First-principles data

ScCuBe3Zn (space group P-6m2), (11-21) surface / DFT-r2SCAN / work function 4.4 eV
BiNiLa₃ (101) surface (space group Pnma), NSP calculation / DFT-r2SCAN / work function 2.6 eV
Al₄NiFe₃ (301) surface (space group P4/mmm) / DFT-r2SCAN / work function 4.4 eV
Ta11Pd20Hg8 (space group Immm), (001) surface / r2SCAN+rVV10 / work function 4.3 eV
Pt2NiAl (space group P4/mmm), (111) surface / DFT-r2SCAN / work function 5.0 eV
TiZr₄Ge₃ (411) surface (space group I4/mcm) / DFT-r2SCAN / work function 3.7 eV
LaB₃N (211) surface (space group I4/mmm) / DFT-r2SCAN / work function 3.8 eV
Zr2TiN (space group Immm), (105) surface / DFT-r2SCAN / work function 3.2 eV
AlB2-type beryllium diboride (0001) surface / r2SCAN+rVV10 / work function 3.8 eV
MoNbN₃ (041) surface (space group Cmcm) / DFT-r2SCAN / work function 5.4 eV
Au₅Cu₂ (001) surface (space group C2/c) / DFT-r2SCAN / work function 5.0 eV
Cu₂GeTe₃ (copper germanium telluride) (space group Imm2), (010) surface / DFT-r2SCAN / work function 4.7 eV